Relaxed structures from a DFT study of interstitial Cu at the P core of the 30° Shockley partial in BP (F-43m)

They can include metastable forms and reference structures, such as a clean host or a free molecule. Learned potentials proposed many of the starting structures, and made any amorphous part.

Carriers that the clean core traps (288 B and 288 P atoms, charge +2), relaxed in r2SCAN:
576
Lattice="17.1489 -15.7539 0.7958 16.2748 15.7539 -0.6512 0 0 12.8304" pbc="T T T"
P 10.003 7.537 -0.248
B 11.874 8.187 -0.157
B 22.995 8.188 -0.198
P 13.767 4.909 -0.104
P 19.334 4.91 -0.085
B 15.622 5.56 -0.084
B 21.172 5.57 -0.127
P 15.605 7.527 -0.098
P 21.154 7.525 -0.137
B 17.459 8.176 -0.094
P 17.465 10.141 -0.072
P 11.892 10.165 -0.139
B 13.765 10.806 -0.082
B 19.315 10.79 -0.091
P 17.542 2.289 -0.014
B 13.815 2.943 -0.048
B 19.378 2.948 -0.039
P 13.815 12.775 -0.015
P 19.341 12.754 -0.038
B 15.687 13.431 0.006
P 10.332 -0.367 0.146
P 15.79 -0.332 0.087
B 12.125 0.314 0.075
B 17.621 0.324 0.067
B 10.366 -2.344 0.242
B 21.471 -2.282 0.214
P 23.419 -5.55 0.362
B 8.578 -5.027 0.377
B 25.289 -4.867 0.45
P 8.578 -3.115 0.373
P 25.293 -2.863 0.407
P 6.718 -5.629 0.466
B 4.904 -2.348 0.569
B 27.209 -2.255 0.726
P 4.957 -0.353 0.701
B 3.175 0.334 0.784
P 32.967 -0.336 0.922
B 31.15 0.336 0.969
P 3.364 2.311 0.958
B 5.263 2.952 1.032
P 27.366 -0.287 1.09
P 5.305 4.923 1.103
B 27.602 3.021 1.229
P 27.622 4.964 1.261
B 7.186 5.551 1.257
B 9.068 8.21 1.323
P 9.142 2.241 1.43
P 25.77 2.392 1.413
P 10.959 4.902 1.423
B 23.936 5.607 1.374
P 23.923 7.547 1.38
B 11 2.929 1.49
B 22.144 2.965 1.505
P 16.557 4.907 1.53
P 22.106 4.924 1.465
B 12.821 5.561 1.481
B 18.404 5.56 1.519
P 12.811 7.533 1.462
P 18.384 7.522 1.506
B 14.674 8.181 1.501
B 20.23 8.173 1.478
P 20.23 10.129 1.495
P 14.687 10.151 1.525
B 16.548 10.8 1.54
P 7.673 -0.542 1.596
B 20.407 0.331 1.643
P 14.76 2.288 1.581
P 20.317 2.296 1.565
B 16.604 2.943 1.578
P 16.59 12.768 1.6
B 18.446 13.425 1.59
B 16.824 -12.772 1.746
P 13.023 -0.342 1.713
P 18.575 -0.329 1.674
P 24.077 -0.278 1.667
B 9.382 0.292 1.716
B 14.854 0.323 1.682
P 14.97 -13.433 1.757
P 16.87 -10.806 1.809
B 18.73 -10.154 1.825
P 18.747 -8.186 1.85
B 15.037 -7.531 1.845
P 15.021 -5.569 1.835
B 16.867 -4.915 1.824
P 11.287 -2.979 1.849
P 16.823 -2.95 1.778
B 13.112 -2.306 1.79
B 18.667 -2.295 1.775
B 13.188 -10.142 1.855
P 13.192 -8.185 1.874
B 20.609 -7.536 1.891
P 20.603 -5.564 1.873
B 11.32 -4.939 1.887
B 22.463 -4.903 1.932
P 22.432 -2.93 1.865
B 24.284 -2.235 1.923
P 24.352 -8.211 2.03
B 9.499 -7.565 1.968
P 9.49 -5.622 1.974
B 7.648 -2.437 1.963
B 25.763 0.533 1.99
P 26.232 -5.551 2.096
B 5.798 -4.982 2.092
P 5.809 -3.037 2.124
B 28.114 -4.923 2.249
P 28.154 -2.949 2.32
B 6.026 0.296 2.276
B 30.054 -2.314 2.389
P 2.267 -0.341 2.37
B 0.449 0.333 2.416
P 30.244 -0.335 2.557
B 28.463 0.336 2.639
P 6.213 2.26 2.628
P 28.515 2.33 2.781
B 8.13 2.868 2.942
P 8.131 4.87 2.904
B 26.701 5.614 2.884
B 24.843 3.112 2.979
P 24.842 5.013 2.973
B 10.003 5.548 2.993
P 10.003 7.539 2.96
B 23.001 8.18 3.01
P 11.958 2.277 3.141
P 23.058 2.331 3.114
P 13.765 4.908 3.105
P 19.338 4.909 3.122
B 15.62 5.56 3.124
B 21.179 5.568 3.08
P 15.605 7.527 3.11
P 21.157 7.524 3.07
B 11.874 8.189 3.052
B 17.459 8.177 3.113
P 17.468 10.143 3.134
P 11.889 10.168 3.072
B 13.763 10.807 3.129
B 19.321 10.794 3.115
B 23.093 0.352 3.219
P 17.548 2.289 3.193
B 13.81 2.941 3.162
B 19.385 2.946 3.167
P 13.809 12.777 3.198
P 19.357 12.759 3.166
B 15.68 13.431 3.219
P 17.728 -13.436 3.341
P 15.806 -0.331 3.29
P 21.305 -0.318 3.282
B 12.066 0.314 3.304
B 17.639 0.324 3.271
B 14.074 -12.763 3.385
B 19.599 -12.775 3.363
P 14.104 -10.801 3.441
P 19.651 -10.809 3.43
B 15.952 -10.149 3.422
P 15.963 -8.184 3.445
B 17.816 -7.532 3.45
P 17.803 -5.566 3.437
B 14.091 -4.92 3.438
P 14.049 -2.958 3.395
P 19.613 -2.949 3.404
B 15.885 -2.297 3.37
B 21.46 -2.282 3.425
P 10.231 -0.373 3.375
B 21.525 -10.166 3.49
P 10.427 -8.201 3.549
P 21.546 -8.19 3.51
B 12.268 -7.538 3.489
P 12.253 -5.583 3.48
B 19.656 -4.914 3.458
B 10.351 -2.33 3.454
B 23.417 -7.539 3.601
P 23.421 -5.551 3.568
B 8.553 -4.962 3.591
P 8.538 -3.001 3.588
P 25.306 -2.875 3.608
P 6.716 -5.624 3.675
B 25.294 -4.872 3.655
B 4.937 -2.35 3.774
B 27.233 -2.267 3.916
P 5.078 -0.371 3.883
B 25.798 0.529 3.878
B 3.247 0.324 3.963
P 27.478 -0.301 4.191
P 32.944 -0.336 4.151
B 31.121 0.335 4.203
P 3.377 2.305 4.158
B 5.27 2.943 4.228
P 5.309 4.919 4.305
B 27.616 3.026 4.408
P 25.794 2.386 4.48
P 27.626 4.966 4.46
B 7.189 5.55 4.462
B 9.067 8.212 4.532
P 9.116 2.231 4.647
P 10.954 4.896 4.632
B 23.935 5.608 4.607
P 23.923 7.548 4.604
B 10.987 2.921 4.699
B 22.139 2.967 4.723
P 16.558 4.908 4.736
P 22.103 4.926 4.681
B 12.819 5.557 4.689
B 18.404 5.559 4.725
P 12.81 7.53 4.669
P 18.384 7.521 4.713
B 14.674 8.179 4.709
B 20.229 8.171 4.685
P 14.689 10.149 4.731
P 20.227 10.126 4.704
B 16.55 10.799 4.746
P 24.182 -0.273 4.765
P 14.763 2.288 4.785
P 20.313 2.296 4.781
B 16.606 2.943 4.784
P 16.595 12.767 4.804
B 18.452 13.425 4.792
P 13.041 -0.341 4.901
P 18.565 -0.33 4.898
B 14.865 0.323 4.877
B 20.39 0.33 4.874
P 14.964 -13.433 4.972
B 16.82 -12.771 4.959
P 16.868 -10.805 5.018
B 18.728 -10.152 5.034
P 15.021 -5.569 5.043
B 16.866 -4.915 5.033
P 11.291 -2.98 5.048
P 16.821 -2.95 4.987
B 13.115 -2.306 4.991
B 18.664 -2.295 4.986
B 9.274 0.28 4.984
B 13.191 -10.139 5.06
P 13.193 -8.184 5.082
P 18.747 -8.184 5.058
B 15.038 -7.53 5.054
B 20.61 -7.533 5.099
P 20.605 -5.56 5.081
B 11.322 -4.94 5.088
B 22.469 -4.898 5.138
P 22.442 -2.922 5.068
B 24.307 -2.228 5.113
P 24.353 -8.212 5.237
B 9.499 -7.566 5.165
P 9.491 -5.624 5.163
P 26.229 -5.549 5.306
B 5.792 -4.986 5.305
B 7.622 -2.43 5.26
P 5.796 -3.045 5.351
B 28.108 -4.918 5.462
P 28.144 -2.94 5.537
B 5.912 0.315 5.549
B 30.038 -2.309 5.604
P 2.296 -0.342 5.555
B 0.477 0.333 5.606
P 7.612 -0.537 5.663
P 30.16 -0.324 5.793
P 6.188 2.273 5.85
B 28.313 0.358 5.877
P 28.47 2.336 5.994
P 8.126 4.874 6.114
B 26.706 5.604 6.09
B 8.119 2.877 6.154
B 24.904 2.96 6.178
P 24.873 4.933 6.176
B 10.001 5.548 6.201
P 10.003 7.538 6.167
B 22.995 8.188 6.217
P 11.967 2.278 6.344
P 23.083 2.312 6.315
P 13.767 4.91 6.311
P 19.334 4.91 6.331
B 15.622 5.56 6.332
B 21.172 5.57 6.288
P 15.605 7.527 6.318
P 21.154 7.525 6.278
B 11.874 8.187 6.258
B 17.459 8.176 6.321
P 17.465 10.141 6.343
P 11.892 10.165 6.277
B 13.766 10.806 6.333
B 19.315 10.79 6.324
B 23.227 0.356 6.4
P 17.542 2.289 6.401
B 13.815 2.943 6.367
B 19.378 2.948 6.376
P 13.815 12.775 6.4
P 19.341 12.754 6.377
B 15.687 13.431 6.421
P 17.737 -13.436 6.544
P 15.79 -0.332 6.502
P 21.377 -0.32 6.47
B 12.125 0.314 6.49
B 17.621 0.324 6.483
B 14.052 -12.77 6.596
B 19.607 -12.778 6.566
P 14.096 -10.804 6.65
P 19.655 -10.81 6.635
B 15.948 -10.151 6.63
P 17.804 -5.565 6.645
B 14.087 -4.92 6.647
P 14.044 -2.957 6.603
P 19.619 -2.945 6.609
B 15.88 -2.297 6.579
B 21.471 -2.282 6.629
P 10.332 -0.367 6.56
B 21.527 -10.169 6.695
P 15.962 -8.185 6.653
P 21.547 -8.191 6.717
B 12.265 -7.539 6.697
B 17.816 -7.532 6.658
P 12.248 -5.582 6.688
B 19.659 -4.912 6.665
B 10.366 -2.344 6.657
P 10.422 -8.2 6.756
B 23.417 -7.539 6.808
P 23.419 -5.55 6.777
B 8.578 -5.027 6.792
P 8.578 -3.115 6.788
P 25.293 -2.863 6.822
P 6.718 -5.629 6.881
B 25.289 -4.867 6.865
B 4.904 -2.347 6.985
B 27.209 -2.255 7.141
P 4.957 -0.352 7.117
B 3.175 0.334 7.199
P 32.967 -0.336 7.337
B 31.15 0.335 7.384
P 3.364 2.311 7.374
B 5.263 2.952 7.447
P 27.366 -0.287 7.505
P 5.305 4.923 7.518
B 27.602 3.021 7.645
P 27.622 4.964 7.676
B 7.186 5.552 7.672
B 9.068 8.211 7.739
P 9.142 2.241 7.845
P 25.77 2.392 7.828
P 10.96 4.902 7.838
B 23.936 5.607 7.789
P 23.923 7.547 7.795
B 11 2.929 7.905
B 22.144 2.965 7.92
P 16.557 4.907 7.945
P 22.106 4.924 7.88
B 12.822 5.561 7.896
B 18.404 5.56 7.934
P 12.811 7.533 7.877
P 18.384 7.521 7.922
B 14.674 8.181 7.917
B 20.23 8.173 7.893
P 20.23 10.129 7.91
P 14.687 10.151 7.94
P 7.673 -0.542 8.011
P 14.76 2.288 7.996
P 20.317 2.296 7.98
B 16.604 2.943 7.993
B 16.548 10.8 7.955
P 16.59 12.768 8.015
B 18.446 13.425 8.006
P 13.023 -0.342 8.128
P 18.575 -0.329 8.089
P 24.077 -0.278 8.082
B 9.383 0.292 8.131
B 14.854 0.323 8.097
B 20.407 0.331 8.058
P 14.97 -13.433 8.173
B 16.824 -12.772 8.161
P 16.87 -10.806 8.224
B 18.73 -10.154 8.24
P 15.021 -5.569 8.25
B 16.867 -4.915 8.24
P 16.823 -2.95 8.193
B 13.112 -2.306 8.205
B 18.667 -2.295 8.19
B 13.188 -10.142 8.271
P 13.192 -8.185 8.289
P 18.747 -8.186 8.265
B 15.037 -7.531 8.261
B 20.609 -7.536 8.306
P 20.603 -5.564 8.288
B 11.32 -4.939 8.302
B 22.463 -4.903 8.347
P 11.287 -2.979 8.264
P 22.432 -2.93 8.28
B 24.284 -2.235 8.338
P 24.352 -8.211 8.445
B 9.499 -7.565 8.384
P 9.49 -5.622 8.39
B 7.648 -2.437 8.378
B 25.763 0.533 8.405
P 26.232 -5.551 8.511
B 5.798 -4.982 8.508
P 5.809 -3.037 8.54
B 28.114 -4.923 8.664
P 28.155 -2.949 8.735
B 6.027 0.296 8.692
B 30.054 -2.314 8.805
P 2.267 -0.341 8.785
B 0.449 0.333 8.831
P 30.244 -0.335 8.972
P 6.213 2.26 9.043
B 28.463 0.336 9.054
P 28.515 2.33 9.196
P 8.131 4.87 9.319
B 26.701 5.614 9.299
B 8.13 2.868 9.357
B 24.843 3.112 9.394
P 24.842 5.013 9.388
B 10.003 5.548 9.408
P 10.003 7.539 9.375
B 23.001 8.18 9.425
P 23.058 2.331 9.529
P 13.765 4.908 9.52
P 19.338 4.909 9.537
B 15.62 5.56 9.539
B 21.179 5.568 9.495
P 15.605 7.527 9.525
P 21.157 7.524 9.485
B 11.874 8.189 9.467
B 17.459 8.177 9.528
P 17.468 10.143 9.549
P 11.889 10.168 9.487
B 13.763 10.807 9.545
B 19.321 10.794 9.531
B 23.093 0.352 9.634
P 11.958 2.277 9.556
P 17.548 2.289 9.608
B 13.81 2.941 9.577
B 19.385 2.946 9.582
P 13.809 12.777 9.614
P 19.357 12.759 9.581
B 15.68 13.431 9.634
P 15.806 -0.331 9.706
P 21.305 -0.318 9.697
B 12.066 0.314 9.72
B 17.639 0.324 9.686
P 17.728 -13.436 9.756
B 14.074 -12.763 9.8
B 19.599 -12.775 9.779
P 19.651 -10.809 9.846
B 15.952 -10.149 9.837
P 14.049 -2.958 9.81
P 19.613 -2.949 9.819
B 15.885 -2.297 9.785
B 21.46 -2.282 9.84
P 10.231 -0.373 9.79
P 14.104 -10.801 9.856
B 21.525 -10.166 9.905
P 15.963 -8.184 9.861
P 21.546 -8.189 9.925
B 12.268 -7.538 9.904
B 17.816 -7.532 9.865
P 12.253 -5.583 9.895
P 17.803 -5.566 9.853
B 14.091 -4.92 9.854
B 19.656 -4.914 9.873
B 10.351 -2.33 9.869
P 10.427 -8.201 9.964
B 23.417 -7.539 10.017
P 23.421 -5.551 9.984
B 8.553 -4.962 10.006
P 8.539 -3.001 10.004
P 25.306 -2.876 10.023
P 6.716 -5.624 10.09
B 25.294 -4.872 10.07
B 4.937 -2.35 10.19
B 27.233 -2.268 10.331
P 5.078 -0.371 10.298
B 25.798 0.529 10.293
B 3.247 0.324 10.378
P 27.478 -0.301 10.606
P 32.944 -0.336 10.567
B 31.121 0.335 10.618
P 3.377 2.305 10.573
B 5.27 2.944 10.643
P 5.309 4.919 10.72
B 27.616 3.026 10.823
P 25.794 2.386 10.895
P 27.626 4.966 10.875
B 7.189 5.55 10.877
B 9.067 8.212 10.947
P 10.954 4.896 11.047
B 23.935 5.608 11.022
P 23.923 7.548 11.019
P 9.116 2.231 11.062
B 10.987 2.92 11.115
B 22.139 2.967 11.138
P 22.103 4.926 11.096
B 12.819 5.557 11.104
B 18.404 5.559 11.14
P 12.81 7.53 11.085
P 18.384 7.521 11.128
B 14.674 8.179 11.124
B 20.229 8.171 11.1
P 14.689 10.148 11.146
P 20.227 10.126 11.119
P 24.182 -0.273 11.18
P 14.763 2.288 11.2
P 20.313 2.296 11.197
B 16.606 2.943 11.199
P 16.558 4.907 11.151
B 16.55 10.799 11.161
P 16.595 12.767 11.219
B 18.452 13.425 11.208
P 13.041 -0.341 11.317
P 18.565 -0.33 11.313
B 14.865 0.323 11.292
B 20.39 0.33 11.289
P 14.963 -13.434 11.387
B 16.82 -12.771 11.374
P 16.868 -10.805 11.434
B 18.728 -10.152 11.45
B 16.866 -4.915 11.448
P 16.821 -2.95 11.402
B 13.115 -2.306 11.407
B 18.664 -2.295 11.401
B 9.274 0.28 11.4
B 13.191 -10.139 11.475
P 13.193 -8.184 11.497
P 18.747 -8.184 11.473
B 15.038 -7.53 11.469
B 20.61 -7.533 11.514
P 15.021 -5.569 11.459
P 20.605 -5.56 11.496
B 11.322 -4.94 11.504
P 11.291 -2.98 11.463
P 22.442 -2.922 11.483
B 24.307 -2.228 11.528
B 9.499 -7.566 11.58
P 9.491 -5.624 11.578
B 22.469 -4.898 11.553
P 24.353 -8.212 11.652
P 26.229 -5.549 11.721
B 5.793 -4.987 11.72
B 7.622 -2.43 11.676
P 5.796 -3.045 11.766
B 28.108 -4.918 11.877
P 28.144 -2.94 11.952
B 30.038 -2.309 12.019
P 2.296 -0.342 11.97
B 0.477 0.333 12.021
B 5.912 0.315 11.964
P 7.612 -0.537 12.079
P 30.16 -0.324 12.208
B 28.313 0.358 12.292
P 6.188 2.273 12.265
P 28.47 2.336 12.409
P 8.126 4.874 12.529
B 26.707 5.604 12.505
B 8.119 2.877 12.569
B 24.904 2.96 12.593
P 24.873 4.933 12.592
B 10.001 5.548 12.616
P 23.083 2.312 12.73
B 23.227 0.356 12.815
P 11.967 2.278 12.759
P 21.377 -0.32 12.885
P 17.737 -13.436 12.96
B 14.052 -12.77 13.011
B 19.606 -12.778 12.981
B 15.948 -10.151 13.046
P 14.044 -2.957 13.019
P 19.619 -2.945 13.024
B 15.88 -2.297 12.994
P 14.096 -10.804 13.065
P 19.655 -10.81 13.05
B 21.527 -10.169 13.111
P 15.962 -8.185 13.069
P 21.547 -8.191 13.132
B 12.265 -7.539 13.112
B 17.816 -7.532 13.073
P 12.248 -5.582 13.103
P 17.804 -5.566 13.06
B 14.087 -4.92 13.062
B 19.659 -4.912 13.08
P 10.422 -8.2 13.172
B 23.417 -7.539 13.224
